DFT results

Task: estimate the r²SCAN result for Sc3CSb [#221] (remark: metallic, and in good metals electrons carry most of the heat).
Answer: Pugh ratio (K/G) 1.33, longitudinal sound velocity 6.64 km/s, transverse speed of sound 4.07 km/s, mean acoustic wave velocity 4.49 km/s, θ_D 507 K and minimum phonon thermal conductivity 1.2 W m-1 K-1